{"formula": "C6H10ClNO2", "sg": "P-1, #2", "xc": "LDA", "remark": "doubtful: it includes the strain energy of another functional's geometry", "energy of formation [eV per atom]": -0.5}
{"formula": "Pb4MgS3Se2", "sg": "I4/mmm, #139", "xc": "rev-vdW-DF2", "hole mass (harmonic mean over directions) [m_e]": 0.169}
{"formula": "Al2Rh3Fe", "sg": "P4/mmm, #123", "case": "(001) in-plane biaxial strain of -0.8%", "xc": "vdW-DF-cx+SOC", "density of states within about 0.2 eV of the Fermi level [states/eV per atom]": 0.502, "largest spin moment on one atom [μB]": 3.076, "largest orbital moment on one atom, in size [μB]": 0.050}
{"formula": "fcc Ar", "measured": "a = 5.312 Å (fcc, 4.2 K)", "xc": "r2SCAN+D3(BJ)", "remark": "doubtful", "mean distance to the nearest neighbour [Å]": 3.745, "lattice constant a [Å]": 5.297, "mean distance from the Ar site to its 12 nearest neighbours [Å]": 3.745}
{"formula": "Sb5Ga2P6As", "sg": "R3m, #160", "xc": "SevenNet-l3i5 (machine-learned potential)", "energy of formation [eV per atom]": 0.0}
{"formula": "PbH3BrClF", "sg": "Pnma, #62", "case": "external pressure of 2 GPa", "xc": "rVV10", "lowest optical phonon at the zone centre (negative if imaginary) [cm⁻¹]": 20.63}
{"formula": "Pd4AgCuAl2", "sg": "R-3m", "xc": "r²SCAN", "density of states within about 0.2 eV of the Fermi level [states/eV per atom]": 0.379}
{"formula": "Na2AlNiO4", "sg": "P2/m", "case": "at 6 GPa", "xc": "MGGAC", "remark": "not the ground state", "largest spin moment on one atom [μB]": 0.926}